Calculations on HfZrSe2Te2 (space group Cm) (1 + 1 superlattice) with PBE+D3(BJ) yield an E_f of -1.09 eV/atom.
Calculations on FePt2Cu (space group P4/mmm, no. 123) with MACE-MPA-0 (machine-learned potential) (remark: not the ground state) yield an E_f of -0.18 eV/atom.
With r²SCAN, we obtain for AlGaNP (space group Pm, no. 6) ((1+1) SL) (remark: doubtful: it includes the strain energy of another functional's geometry) an E_f of -0.57 eV/atom.
Calculations on Ta2NbVC2 (space group P3m1, no. 156) ((1+1) SL) with revPBE yield an E_f of -0.58 eV/atom.
With PET-OMat-S (machine-learned potential), we obtain for PtPdGe2 (space group Pmc21, no. 26) an E_f of -0.46 eV/atom.
With RPBE, we obtain for Ni2SeTe (space group P-6m2) (remark: doubtful: it includes the strain energy of another functional's geometry) an E_f of -0.13 eV/atom.
With MS2, we obtain for Cs2Sn2IBr4Cl (space group P4/mmm, no. 123) ((1+1) SL) (remark: doubtful: it includes the strain energy of another functional's geometry) an E_f of -1.31 eV/atom.
Calculations on In3Ga3P2As2Sb2 (space group Pmn21) (2 + 2 superlattice) with PET-MAD-S 1.6+D3(BJ) (machine-learned potential) yield an E_f of -0.30 eV/atom.
With PET-OMat-S (machine-learned potential), we obtain for TaNbC2 (space group Pmma) an E_f of -0.49 eV/atom.
Calculations on In3NAs2 (space group Imm2, no. 44) with LDA yield an E_f of -0.10 eV/atom.
With SevenNet-0 (machine-learned potential), we obtain for chalcopyrite AgGaSe2 (space group I-42d) an E_f of -0.46 eV/atom. Measurements on it find a formation enthalpy of -239.4 kJ/mol, or -0.6203 eV/atom (298 K, EMF).
Calculations on ScInN2 (space group I41/amd) with PBEsol yield an E_f of -0.92 eV/atom.